- PtIrFeTa [Pmmm, #47]: r2SCAN+SOC magnetocrystalline anisotropy coefficient 2.94 MJ/m³, MAE 1.1 meV per magnetic atom, anisotropy field 19 T, magnetic hardness parameter κ 4.85, BH_max limit 31 kJ/m³
- MgNiIr4Ga2 [P4/mmm]: r2SCAN+SOC magnetocrystalline anisotropy coefficient -4.14 MJ/m³, MAE -2.8 meV per magnetic atom
- MnCuAsS4 [Imma, #74]: r2SCAN+SOC magnetocrystalline anisotropy coefficient 0.016 MJ/m³, MAE 0.012 meV per magnetic atom, anisotropy field 0.14 T, magnetic hardness parameter κ 0.50, BH_max limit 15 kJ/m³
- AlMoCo2 [P4/mmm, #123]: r2SCAN+SOC magnetocrystalline anisotropy coefficient 0.41 MJ/m³, MAE 0.063 meV per magnetic atom
- Pt5Pd2Ni [I4/mmm, #139]: r2SCAN+SOC magnetocrystalline anisotropy coefficient 1.51 MJ/m³, MAE 1.1 meV per magnetic atom, anisotropy field 17 T, magnetic hardness parameter κ 6.01, BH_max limit 10 kJ/m³
- CuCoSc3 [Fmmm, #69]: r2SCAN+SOC magnetocrystalline anisotropy coefficient 0.0004 MJ/m³
- GaTiMn2 [P4/mmm, #123]: r2SCAN+SOC magnetocrystalline anisotropy coefficient 0.77 MJ/m³, MAE 0.13 meV per magnetic atom, anisotropy field 2.6 T, magnetic hardness parameter κ 1.30, BH_max limit 115 kJ/m³
- MoFr2F5 [P4/mmm, #123]: r2SCAN+SOC magnetocrystalline anisotropy coefficient -0.097 MJ/m³, MAE -0.12 meV per magnetic atom
- VPt2Ag [P4/mmm]: r2SCAN+SOC magnetocrystalline anisotropy coefficient 1.83 MJ/m³, MAE 0.70 meV per magnetic atom
- NbMnGe [I4/mmm]: r2SCAN+SOC magnetocrystalline anisotropy coefficient 0.53 MJ/m³, MAE 0.15 meV per magnetic atom, anisotropy field 2.0 T, magnetic hardness parameter κ 1.23, BH_max limit 88 kJ/m³
- CrTa2Ti [P4/mmm, #123]: r2SCAN+SOC magnetocrystalline anisotropy coefficient -1.52 MJ/m³, MAE -0.61 meV per magnetic atom
- ZnCo3Mn [Cmcm, #63]: r2SCAN+SOC magnetocrystalline anisotropy coefficient 0.24 MJ/m³, MAE 0.022 meV per magnetic atom, anisotropy field 0.37 T, magnetic hardness parameter κ 0.34, BH_max limit 366 kJ/m³